According to HSE, a titanium–gallium defect pair (Ti(Mg)–Ga(Mg)) in MgO (magnesium monoxide) (charge 0, spin 1/2, about C2v symmetry, nucleus: Mg with 6 O at 2.01 to 2.12 Å, 5.0 Å from the atom with the most spin, mean of 2 alike) (remark: this charge is never the stable one) has a ²⁵Mg quadrupolar coupling constant CQ of -5.16 MHz, an asymmetry parameter of the electric-field-gradient (EFG) tensor of 0.02 and a Voronoi spin population of the atom of -0.001 electrons.